Calculated properties

HSE06 predicts that orthorhombic Rb₂Te₃ (rubidium telluride) (Pnma, No. 62) has a ΔHf of -0.8 eV per atom.

r²SCAN gives SrCrTeO6 (P312) a ΔHf of -2.1 eV per atom.

r²SCAN+U gives Cu4O(PO4)2 (Pnma) a ΔHf of -1.6 eV per atom.

HSE06+D3 predicts that orthorhombic Ag₂SnTeS₂ (Cmc2₁, No. 36) has a ΔHf of -0.2 eV per atom.